DFT results

Crystal, Case, Method, Minimum interatomic distance between Al of the adsorbed molecule and Cu of the substrate surface [angstrom], Minimum interatomic distance between H of the adsorbed molecule and Cu of the substrate surface [angstrom], Maximum relative elongation of the molecule's Al–H bonds on adsorption [%], q_Bader of the adsorbed molecule [e]
bare copper(111), "trihydrido(trimethylamine)aluminium adsorbed, 0.88 nm² cell", r2SCAN+rVV10, 2.46, 1.60, 11, 0.36